Compound, Symmetry, Method, Remark, Result
BaLaFe₂O₆, "Fm3̄m, #225", DFT (PBEsol), doubtful: it includes the strain energy of another functional's geometry, formation energy -2.3 eV atom⁻¹
InGa₄AlP₆, "P3m1, #156", r2SCANh, -, computed lowest direct bandgap 1.938 eV
InGa₃TeSe₃, "P3m1, #156", DFT-LDA, doubtful: it includes the strain energy of another functional's geometry, formation energy -0.4 eV atom⁻¹
RuSi2, Fm-3m, DFT (PBEsol), -, N(E) within ~0.2 eV of EF 0.754 states/eV per atom; mean carrier speed at the Fermi energy 5.649 10⁵ m/s